{"compound": "tetragonal germanium dioxide", "system": "vacancy–Si defect pair (VGe–SiGe), charge -3, spin 1/2, about C1 symmetry, nucleus: Ge with 6 O at 1.77 to 1.95 Å, 3.55 Å from the atom with the most spin", "method": "r²SCAN on HSE06 geometries", "e²qQ/h of ⁷³Ge [MHz]": 45.6, "Voronoi spin population of the atom [electrons]": 0.000}